Computed values

AlBSb2 [I-42d, no. 122] / PET-OMat-S (machine-learned potential) / mixing enthalpy with respect to P42/mnm AlSb and P42/mnm BSb: 156.6 meV per atom